When boundary diffusion of H in hcp Ti along the (11-21)[1-100] symmetric tilt boundary is calculated with DFT (r2SCAN) (remark: this method missed its lab check), the diffusion barrier of interstitial H along [1-100] is 0.31 eV and the diffusion barrier of interstitial H along [11-2-6] is 0.32 eV. We ran r2SCAN+rVV10 on the band of the Si-O stretch of OH bonded to Hf and Si (mixed with the torsion of OH bonded to Si; 2 modes per cell) at the reacting site before the step Hf-O-H* + ZrCl4 → Hf-O-ZrCl3* + HCl (earlier: HfCl4 binds at O-H and loses Cl as HCl, then H2O replaces the grafted group's Cl with OH, releasing HCl (three times)) on hydroxylated α-cristobalite SiO2(101) (single silanols, 4.9 OH/nm²) (1.6 nm² cell) (remark: such values missed their lab check in r2SCAN+rVV10) and found that its intensity-weighted ⟨ν̃_harm⟩ is 843 cm⁻¹ and its vibrational wavenumber in the harmonic approximation with hydrogen exchanged for deuterium is 779 cm⁻¹. We ran DD-PBE0 on HSE06 geometries on a Ga–Ga defect pair (Ga(Al)–Ga(Al)) in α-Al2O3 (charge -1, spin 1/2, about C1 symmetry, nucleus: O with 2 Al at 1.79 to 1.86 Å and 2 Ga at 1.99 to 2.00 Å, 2.0 Å from the atom with the most spin) (remark: this charge is never the stable one) and found that its ¹⁷O isotropic hyperfine coupling constant is -189 MHz, its anisotropic ¹⁷O hyperfine coupling constant b (A∥ = a + 2b) is -16.4 MHz and its Voronoi spin population of the atom is 0.110 electrons. When a Ga atom (in C2H6Ga; bonded to 2 C, and to 2 N of the surface) of the adsorbed product of the step N-H* + GaMe3 → N-GaMe2* + CH4 on NH2/H-terminated GaN(10-10) (one NH2 on each top-layer Ga, one H on each top-layer N) (coverage 1.01 per nm²) is calculated with r2SCAN ΔSCF on r2SCAN+rVV10 geometries (remark: its lab check passed, but had no case like this; the product may have lower forms), the ΔE_B(Ga 2p3/2) relative to the substrate line is -0.05 eV, the Ga 2p3/2 initial-state shift vs. the substrate line is -0.29 eV and the final-state relaxation term in BE(Ga 2p3/2) − BE(substrate Ga 2p3/2) is 0.24 eV.